Computed values

IrSi (iridium monosilicide) [#62], vacancy-mediated migration of Pd, Si sublattice, paired with V_Si, lattice parameters b < a < c / DFT (r2SCAN) / QB(Pd, TS) from Bader charge analysis -0.33 e / magnetic moment of Pd at the transition state 0 μB / V_rel (saddle point) 2.9 Å3 / shortest Pd-Si interatomic distance at the saddle point 2.27 angstrom / shortest Pd-Ir interatomic distance at the saddle point 2.60 angstrom
baddeleyite (zirconia), complex of Ta replacing Zr and interstitial O, charge -1, atom: O with 1 Ta at 2.02 Å, 2 Zr at 2.16 to 2.25 Å and 5 O at 2.31 to 2.60 Å, part of the defect / DFT (r2SCAN) / net Bader charge on O in the ground state -1.23 e
extra germanium atom in sp² amorphous BN, defect charge +1, EF at mid-gap, mean over cells (lowest-energy site in each) / DD-PBE0 on r2SCAN geometries (remark: not checked against measurements; the glass is a bond-switching model; the guest binds to a flaw of the glass in some cells; the glass settled further in some cells) / dissolution energy with respect to a free Ge atom -3.14 eV
monoclinic HfO2(-111), initially bare, with O replaced by 2 Cl at 5.3 per nm², recoil ejection of HfCl2 from the surface, Hf at z_top − 5.73 Å (z_top = highest atom), HfCl2 kicked as one unit along the outward normal with its shared ligands, bonded to the surface via 4 Hf-O and 2 Cl-Hf, A = 1.31 nm², T = 0 K, 19.99 eV recoil, single trajectory, fragment = kicked atoms + ligands that went with them − any that came off / r2SCAN molecular dynamics (remark: may be off, as the trajectory didn't conserve energy well) / Δz of the departing fragment at 131.86 fs 3.51 angstrom / Δz of the departing fragment at 165.13 fs 4.01 angstrom / Δz of the departing fragment at 204.48 fs 4.54 angstrom / Δz of the departing fragment at 243.48 fs 5.02 angstrom / Δz of the departing fragment at 282.48 fs 5.51 angstrom / Δz of the departing fragment at 321.48 fs 6.01 angstrom
amorphous In-Ga-Zn oxide (In:Ga:Zn = 10:1:1), O atom (neighbours Ga at 1.80 Å (which has 4 O), In at 2.07 Å (6 O), In at 2.10 Å (6 O)), defect-free, quenched sample 6, 1 eV broadening, energy scale calibrated to ZnO's measured peak / LAK with a full core hole on r2SCAN geometries (remark: not checked against measurements; a learned potential made the glass) / X-ray absorption cross-section σ at O K-edge peak 1 of 4 1.27 Mb / peak absorption cross section at the oxygen K edge (2nd peak out of 4) 0.85 Mb / O K-edge XAS peak height (absolute cross section, 3rd of 4 peaks) 0.63 Mb / absolute height of the 4th of 4 oxygen K-edge XAS peaks 0.33 Mb
wurtzite aluminum nitride, complex of Ti replacing Al and a H interstitial defect, μ_tot(q = +1) = 1 μB, μ_tot(q = 0) = 0 μB, q = +1 in a metastable atomic configuration / DFT (r2SCAN) (remark: one charge is never the lowest (negative U); such values missed their lab check) / lattice relaxation energy in charge state +1, starting from the relaxed structure of charge state 0 0.81 eV / HR factor, q = +1, starting at the q = 0 geometry 12 / accepting-mode phonon energy ħΩ for charge state +1, along the +1/0 configuration coordinate 60 meV / lattice relaxation energy in charge state 0, starting from the relaxed structure of charge state +1 1.11 eV / HR factor, q = 0, starting at the q = +1 geometry 14 / accepting-mode phonon energy ħΩ for charge state 0, along the +1/0 configuration coordinate 73 meV
a-InGaZnO (In:Ga:Zn = 4:1:1), Ga atom (with a share of the trapped electrons; neighbours O at 1.87, 1.88 and 1.96 Å; nearest metal Zn at 2.49 Å; 1.74 Å from the defect) at an O vacancy (charge 0; the missing O was bonded to 2 In, 1 Ga and 1 Zn; nearest metals Zn at 1.7 Å, Ga at 1.7 Å, In at 2.4 Å, In at 2.4 Å and Ga at 3.3 Å) / HSE06 ΔSCF on r2SCAN geometries (remark: not checked against measurements; a learned potential made the glass) / ΔBE(Ga 2p) relative to the Ga mean in the defect-free film -0.65 eV
lone Cu adatom at a square-microfaceted A step on Os(0001) / RPBE (remark: the same calculation in r2SCAN+rVV10 missed its lab check on metal adatoms) / E_ads(step foot) relative to the gas-phase atom (negative = exothermic) -3.628 eV
amorphous In-Ga-Zn oxide (In:Ga:Zn = 1:4:1), O atom (bonded to 2 In, 1 Ga and 1 Zn; 3.21 Å from the defect) at an O vacancy holding one H (charge +1; as H on metal; the missing O was bonded to 2 Ga and 1 Zn; nearest metals Zn at 1.6 Å, Ga at 1.7 Å, Ga at 3.1 Å, Ga at 3.1 Å and Ga at 3.3 Å) / DFT (r2SCAN) (remark: such values missed their lab check; a learned potential made the glass) / ¹⁷O QCC (C_Q) 1.77 MHz / EFG asymmetry parameter η 0.52
hydroxylated (001) surface of anatase TiO2 with 4.7 terminal OH groups per nm², C atom (bonded to 2 H and 2 C; one of 2 alike) of intact adsorbed BuPO3H2, coverage 0.78 × 10¹⁴ cm⁻² / PBEsol ΔSCF on r2SCAN+rVV10 geometries (remark: not checked against measurements; the real surface's full reconstruction is left out) / core-level C 1s binding-energy shift (relative to C bonded to 2 H and 2 C in gaseous BuPO3H2, a mean over 2 such atoms) -0.33 eV
amorphous Ga2O3, O atom (bonded to 3 Ga at 1.80 to 1.99 Å), sample 5, generated by quenching, no defect introduced / HSE06 on r2SCAN geometries (remark: such values missed their lab check; a learned potential made the glass) / ¹⁷O QCC (C_Q) 3.47 MHz
the reaction Ir(C2H4)2(acac)(g) + 9/4 CH3OH(g) → Ir(s) + 2 CH2CO(g) + 9/4 CO(g) + 5 CH4(g), acac: acetylacetonate / optB88-vdW//rev-vdW-DF2 (remark: this method missed its lab check, putting depositions too far uphill) / electronic energy of reaction 0.65 eV / Gibbs free energy of reaction at 200 °C and 1 bar partial pressure of each gas -4.19 eV / Gibbs free energy of reaction at 300 °C and 1 bar partial pressure of each gas -5.07 eV / Gibbs free energy of reaction at 400 °C and 1 bar partial pressure of each gas -5.93 eV
zinc blende gallium phosphide [#216], H interstitial defect, μ_tot(q = +1) = 0 μB, μ_tot(q = 0) = 1 μB, q = +1 in a metastable atomic configuration / DD-r2SCAN (remark: one charge is never the lowest (negative U); such values missed their lab check) / lattice relaxation energy in charge state +1, starting from the relaxed structure of charge state 0 0.38 eV / HR factor, q = +1, starting at the q = 0 geometry 23 / accepting-mode phonon energy ħΩ for charge state +1, along the +1/0 configuration coordinate 16 meV / lattice relaxation energy in charge state 0, starting from the relaxed structure of charge state +1 0.41 eV / HR factor, q = 0, starting at the q = +1 geometry 22 / accepting-mode phonon energy ħΩ for charge state 0, along the +1/0 configuration coordinate 18 meV
GaEt3 adsorbed on fluorinated bixbyite Y2O3(111), with 3.1 bridging F per nm², non-dissociative adsorption, θ = 0.52 nm⁻² / r2SCAN+rVV10 / Bader charge on the adsorbate (net, positive for electron loss) -0.11 e / vacuum-level change caused by the adsorbate 0.13 eV
bare W(110) surface, surface W atom (bonded to 10 W, and to 2 C and Hf of the adsorbate; 0.3 Å above the adsorbate-free surface's top heavy atom) beside intact adsorbed HfCp(NMe2)3, coverage 0.88 × 10¹⁴ cm⁻² / r2SCAN on r2SCAN+rVV10 geometries (remark: partly dissociated, with a bond stretched by over 18%) / W Bader charge (ground state) 0.33 e / Bader charge on W in the core-hole state, including the charge of the hole -0.27 e
Ni3Si (trinickel silicide) [#221], Ru replacing Si / DFT (r2SCAN) (remark: not checked against measurements) / Ru impurity formation energy, referenced to bulk Ru and bulk Si 3.09 eV
single tungsten adatom on Al(111) whose surface layer is a quarter Ag / RPBE (remark: not checked against measurements; the adatom is metastable, as it's lower once it enters or rearranges the surface; functionals disagree on its spin; the added element's arrangement is assumed) / hopping diffusion barrier E_hop along the lowest-barrier direction 0.327 eV / activation barrier for atomic exchange between the adatom and the surface layer 0.333 eV
C substituting for one Al atom in the outermost atomic layer of Al-terminated NiAl(100), C does not stay on-site when relaxed / BEEF-vdW on rescaled rev-vdW-DF2 geometries (remark: the same calculation in rev-vdW-DF2 missed its lab check on pure metals; the clean slab may be magnetic) / substitution energy E_subst with CH4 gas minus 2 H2 as the C source and solid Al as the Al sink 2.64 eV
gaseous BBr3(OMe2), name: tribromo(dimethyl ether)boron / binary-encounter-Bethe (BEB) theory on G0W0 levels//ωB97X-D3(BJ) (remark: not checked against measurements) / electron energy E_max at peak ionization cross section 66 eV
capacitor stack at 0 V (film: wurtzite Ga0.67Sc0.33N (0001), both electrodes: Zr-terminated ZrB2 (0001)), film of 8 cation planes, ordered alloy, rarer cation arranged in zigzag chains, ZrB2 in the AlB2 structure strained in-plane to the film, one polarization domain / r2SCAN+rVV10 (remark: not checked against measurements; an interface reacted) / εzz at the film center (relative to bulk at the same in-plane lattice) 0.6 %
amorphous In-Ga oxide (In:Ga = 3:1), In atom (bonded to 5 O; 3.11 Å from the defect) at an O vacancy (charge +2; the missing O was bonded to 3 In and 1 Ga; nearest metals Ga at 2.0 Å, In at 2.3 Å, In at 2.7 Å, In at 2.8 Å and In at 3.1 Å) / LAK on r2SCAN geometries (remark: such values missed their lab check, which had only other elements; a learned potential made the glass) / ¹¹⁵In NQCC (C_Q) 259 MHz
the reaction Rh(acac)(cod)* → Rh(CH3C(O)CHC(CH2)O)(cod)* + H* on Rh(211) precovered with 7.3 CO per nm², 1.78 nm² cell, acac: acetylacetonate, cod: 1,5-cyclooctadiene / r2SCAN+rVV10//rev-vdW-DF2 (remark: the same calculation in rev-vdW-DF2 missed its lab check on clean surfaces' barriers; the barrier may be too high, as the path starts above the reactants' lowest state; the slab's lower magnetic state isn't used) / activation energy (Ea) relative to the adsorbed reactant state 0.59 eV / transition-state energy relative to the gas-phase reactant -2.08 eV / ΔETS relative to the clean surface (gas-phase reference for both) 1.80 eV
α-quartz SiO2(0001) surface with 9.7 geminal silanols/nm², band of the O-H stretch of hydrogen-bonded OH bonded to Si (3 modes per cell) at the reacting site after the step O-H* + HfCl4 → O-HfCl3* + HCl, A_cell = 1.4 nm² / r2SCAN+rVV10 (remark: not checked against measurements; the product may have lower forms) / infrared intensity per cell for polarization perpendicular to the surface 21 km/mol
thermal ALD of ZrSi2 on Si-terminated ZrSi2(021) (axes c < a < b) from Zr(CH3O)(MeCp)2(CH3), then SiH3Cl, doses: 10 Pa for 2 s then 100 Pa for 10 s, with 5 s purges / a mean-field microkinetic model on optB88-vdW//rev-vdW-DF2 (worse than guessing on published processes) (remark: this model missed its lab check; the model has no sink for the precursor's carbon, so any that stays limits growth; no growth of ZrSi2, with solid SiC favoured; that may be false, as this functional puts deposition too far uphill) / net Si growth per cycle at 100 °C 0.00 atoms/nm² / net Zr growth per cycle at 100 °C 0.00 atoms/nm² / net Si growth per cycle at 200 °C 0.00 atoms/nm² / net Zr growth per cycle at 200 °C 0.00 atoms/nm² / net Si growth per cycle at 300 °C 0.00 atoms/nm² / net Zr growth per cycle at 300 °C 0.00 atoms/nm²
hafnon (hafnium silicate), complex of a missing Hf atom and a H interstitial defect, charge -1, atom: O with 1 H at 0.98 Å, 1 Si at 1.64 Å and 1 Hf at 2.28 Å, 1.0 Å from the defect / PBEsol ΔSCF on r2SCAN geometries (remark: such values missed their lab check) / O 1s XPS chemical shift relative to the defect-free host 1.17 eV
Ni(PF3)4 on the Ni/Si-terminated (111) surface of NiSi / detailed balance with unit sticking on rev-vdW-DF2 (remark: this method missed its lab check on binding energies) / log10(k_des/s⁻¹) at 200 °C 12.0 / log10(k_des/s⁻¹) at 300 °C 12.8 / log10(k_des/s⁻¹) at 400 °C 13.3
FeSi-type RuSi [P213], interstitial Au / hybrid DFT (HSE06) (remark: this charge state isn't settled) / shortest Au–Si bond length, q = +2 2.21 angstrom
pristine Ru(0001), band of the skeletal bend at Si bonded to three F and two Ru (mixed with the Ru-F stretch of F bonded to Ru and Si; the lower in wavenumber of 2 such; one mode per cell) at the reacting site before the step F* + SiF3* → SiF4 (earlier: SiF4 dissociates at its bond to F), A_cell = 1.0 nm² / r2SCAN+rVV10 (remark: such values missed their lab check in r2SCAN+rVV10) / harmonic frequency 308 cm-1
N_O defect in a-In-Ga-O (In/Ga = 1/5), charge +1, as N bonded to an O, with O bonded to Ga at 1.99 Å, Ga at 2.19 Å, In at 2.37 Å, and N bonded to Ga at 1.91 Å, Ga at 1.91 Å / DFT (r2SCAN) (remark: a learned potential made the glass) / O-N bond length 1.550 angstrom / maximum harmonic wavenumber ν̃_max of the defect atoms, host held fixed 730 cm-1 / q_Bader of that O -0.92 e / q_Bader of that N -0.91 e
wurtzite Al0.67Sc0.33N(0001) film sandwiched between Ti-terminated TiN(111) electrodes under short-circuit conditions, 8 cation planes thick, ordered alloy with zigzag chains of the rarer cation, rock-salt TiN strained to fit the film, abrupt single-domain model, with Mo in place of the metal of the electrode's first plane at its top interface / RPBE on r2SCAN+rVV10 geometries (remark: not checked against measurements; the electrode is strained by up to 5.6%; an electrode reconstructed) / interface-averaged electron Schottky barrier in the up-polarized state minus that in the down-polarized state -0.09 eV / energy difference between the two polarisation directions (upward minus downward) -0.44 J m-2
ScAl7N8 [Cm], Mo on Al's site, an ordered alloy, on the 2a site with 4 N neighbours at a mean 1.91 Å / hybrid DFT (HSE06) (remark: less sure for a partly filled d or f shell; a charge may not be stable; the host's gap may be too narrow) / charge-state transition level (2−/−) under the CBM 0.13 eV
scission of the Si-O bond of Si(OH)3-OSi(CH3)3 by water in aqueous medium, with Si(OH)3-OSi(CH3)3 a cluster model of a silylated oxide or low-k film, extra explicit H2O: 3, medium: pure water, mechanism: associative / r2SCAN-D4/SMD//B3LYP-D4 (remark: this method missed its lab check; in ωB97M-V/SMD it lies below a neighboring minimum, so is no barrier from that side) / free energy of TS1 with respect to the isolated reactants at 25 °C (Si–O formation with 2 H transfers) 77.4 kJ/mol / Gibbs free energy of the second transition state (H transfer) relative to the separated reactants at 25 °C 81.8 kJ/mol / free energy of the third transition state (Si-O bond breaking) with respect to the isolated reactants at 25 °C 75.0 kJ/mol